At the r2SCAN+rVV10 level, PtSSe stacked AbC CaB on a ZrS2 layer, its S side down and Se side up (S-Pt-Se) (stacking order: bottom → top, anions: uppercase, in-plane lattices: strained to match) (remark: not checked against measurements) shows an E_rel (reference: AbC AbC stacking) of 93.34 meV per unit cell, an interlayer gap Δz between the interfacial atomic planes of 3.602 Å and an electrostatic potential step Δφ across the slab (vacuum above minus below) of 819.5 mV.

At the r2SCAN+rVV10 level, a bilayer of BiTeCl (Cl-Bi-Te from the bottom) on BiTeCl (Te-Bi-Cl from the bottom) in AbC CaB stacking (sites lettered from the bottom, anions in capitals) (remark: not checked against measurements) shows an E_rel (reference: AbC AbC stacking) of 82.14 meV per unit cell and an interlayer gap Δz between the interfacial atomic planes of 3.614 Å.

At the rev-vdW-DF2 level, a bilayer of HfSSe (S-Hf-Se from the bottom) midway between AbC AbC and AbC BcA stacking (sites lettered from the bottom, anions in capitals) (remark: not checked against measurements; sensitive to the choice of valence shells) shows an E_rel (reference: AbC AbC stacking) of 27.55 meV per unit cell and an interlayer gap Δz between the interfacial atomic planes of 3.154 Å.

According to HSE06-D3(BJ) on r2SCAN+rVV10 geometries, a bilayer of ZrSSe (S-Zr-Se from the bottom) in AbC BcA stacking (atomic planes listed from the bottom, A/B/C for anions and a/b/c for cations) (remark: not checked against measurements; sensitive to the layer spacing, which this method didn't relax) has an E_rel (reference: AbC AbC stacking) of 37.26 meV per unit cell.